Compound & Symmetry & Case & Method & Remark & Result & experiment \\
\hline
TaRh5Ga4 & P4/mmm & (110) surface, 8.3 Å film & r2SCAN+SOC & - & E_vac − EF 4.76 eV & - \\
BaMnRhP2 & I-4m2 & (100) surface, 5.9 Å film & HISS & - & DOS within ~0.2 eV of EF 0.180 states/eV per atom; spin polarization near the Fermi level 4.99 %; largest local magnetic moment (spin contribution) 3.828 μB & - \\
S3Se5Sn2Zr2 & P3m1 & As atom occupying a Se lattice site (site 2 of 5), 1/20 substitution & rVV10 & doubtful: the moment doesn't fit the electron count, so bands are partly filled on this k-mesh & total magnetization of the cell 0.555 μB; largest local magnetic moment (spin contribution) 0.108 μB & - \\
Ga2RaSe6Si & P1 & neutral Se vacancy (site 2 of 6), pure-element reservoirs, 30-atom supercell & HSE06 & - & ΔEf 2.39 eV & - \\
BaAg3Te3 (barium silver telluride) & R-3 & I atom occupying a Te lattice site, 1/12 substitution & TASK & - & DOS within ~0.4 eV of EF 0.480 states/eV per atom & - \\
intermetallic ZrPtPd2 & Cmcm & - & EAM (force field) & without LO-TO splitting & highest optical phonon frequency at Γ 205 cm-1 & - \\
FeO4Se & Pmn21 & - & PBEsol & not the ground state & lowest zone-centre optic mode frequency (negative when imaginary) 82.19 cm-1 & - \\
SnTiO3 (tin titanium oxide) & P-1 & Bi atom occupying a Sn lattice site, 1/6 substitution & r2SCAN & - & energy of substitution 1.74 eV & - \\
NiCo2O4 (nickel cobalt oxide) & I41/amd & neutral Ni vacancy, simulation box of 28 atoms & r2SCAN & - & average outward displacement of the defect's nearest neighbors 0.049 angstrom; max. displacement of host atoms 0.081 angstrom & - \\
Ba2SiS4 & P21/m & neutral Ba vacancy (8-fold site), 28-atom cell & r2SCAN & - & computed largest energy gap near the Fermi level 3.414 eV; computed energy separation between the highest filled and lowest empty states 0.000 eV & - \\
cubic O3SrTi & - & Ca atom occupying a Ti lattice site, 1/8 substitution & r2SCAN & doubtful: the cell's symmetry or starting geometry may have kept it from a lower structure & avg. dopant–NN distance (6 neighbors) 2.131 angstrom & - \\
HfTiSnS6 & Cm & sheet, 1 layer & rVV10 & - & E_f -1.08 eV atom⁻¹ & - \\
Ti2Au2C (titanium gold carbide) & R-3m & (10-11) surface, film 7.9 angstroms in thickness & HISS & doubtful & DOS within ~0.2 eV of EF 0.485 states/eV per atom & - \\
A15 SnTa3 & - & vanadium atom occupying a Sn lattice site, 1/8 substitution & r2SCAN & - & DOS within ~0.4 eV of EF 0.886 states/eV per atom & - \\
Cu2GeHgS3Se(0 1 0) slab & Cm & film 7.8 angstroms in thickness & PBEsol & - & E_vac − E_VBM 5.62 eV & - \\
CdPb4Se2Te3 & Cm & neutral Te antisite on the Pb site (site 1 of 4), pure-element reservoirs, 30-atom supercell & PBEsol & - & ΔEf 1.69 eV & - \\
AsSbSc2 & P63/mmc & neutral As antisite on the Sb site, simulation box of 32 atoms & PBEsol & doubtful & DOS within ~0.4 eV of EF 0.280 states/eV per atom & - \\
Br2S2Zr & - & Sb atom occupying a S lattice site (site 1 of 2) in a sheet, x_Sb = 25% & r2SCAN & doubtful & electron affinity χ 5.20 eV & - \\
AuAl & I4/mcm & (101) surface, 10.5 Å film & PBEsol+D3(BJ) & - & E_vac − EF 4.01 eV & - \\
GePt4Sc2Si & Amm2 & - & PET-OMAD-S (machine-learned potential) & - & shear modulus (VRH average) 72.37 GPa; isotropic Young's modulus in the Voigt–Reuss–Hill (VRH) scheme 190.7 GPa; ω_max(Γ) of the simulation cell 381.8 cm-1; energy of mixing ΔE_mix (reference states: ScPt2Si and ScPt2Ge, both in space group Cmcm) 1.921 meV per atom; isotropic Poisson ratio (VRH) 0.318; polycrystalline longitudinal sound velocity 4.630 km/s & - \\
TaNb2O6 & P42/mnm & (100) surface, 9.8 Å film & optB88-vdW & doubtful: it includes the strain energy of another functional's geometry & surface energy per unit area 1.37 J/m^2 & - \\
rock-salt HfN & Fm-3m & - & r2SCAN & - & a-axis length 4.526 angstrom; crystal density 13.79 g cm⁻³; average nearest-neighbor distance 2.263 angstrom; average distance between Hf and its 6 nearest neighbours 2.263 angstrom & a = 4.52 Å (fcc), density 13.84 g/cm³ (cubic, theoretical) \\
ZrInTe (zirconium indium telluride) & P4/nmm & I atom occupying a Te lattice site, 1/8 substitution & SCAN+rVV10 & - & DOS within ~0.4 eV of EF 0.467 states/eV per atom & - \\
intermetallic La3Rh2PtSn3 & P-62m & - & HSE06 & - & DOS within ~0.2 eV of EF 0.454 states/eV per atom & - \\
intermetallic Fe2PtPd & P2/m & Mo atom occupying a Fe lattice site (site 1 of 3), 1/16 substitution & PBEsol & doubtful & DOS within ~0.4 eV of EF 0.772 states/eV per atom; spin polarization near the Fermi level -37.49 %; total magnetization of the cell 46.9 μB; largest local magnetic moment (spin contribution) 2.978 μB & - \\
intermetallic Sr6PdZn & P-31c & - & PBEsol & - & DOS within ~0.4 eV of EF 0.921 states/eV per atom & - \\
intermetallic CrCo3(1 0 0) slab & I4/mmm & film 3.5 angstroms in thickness & r2SCAN & - & surface energy per unit area 2.04 J/m^2 & - \\
CsCl-type FeSi & - & - & HSE03 & - & DOS within ~0.4 eV of EF 0.088 states/eV per atom & - \\
BaFe2O9PbSr2 & P-3m1 & - & SevenNet-l3i5 (machine-learned potential) & - & volume per atom 13.5 Å3/atom & - \\
cubic CaO3Si perovskite & - & Ag atom occupying a Ca lattice site, 1/8 substitution & PBEsol+D3(BJ) & - & computed largest energy gap near the Fermi level 4.005 eV; computed energy separation between the highest filled and lowest empty states 0.000 eV & - \\
La2Ir2Pt2P3 & I-4m2 & As substituting for P (5-fold site), 1 in 12 & r2SCAN & - & DOS within ~0.4 eV of EF 0.357 states/eV per atom & - \\
intermetallic Ti3Rh2Pd(1 1 0) slab & P4/mmm & film 8.2 angstroms in thickness & r2SCAN & - & E_vac − EF 4.20 eV & - \\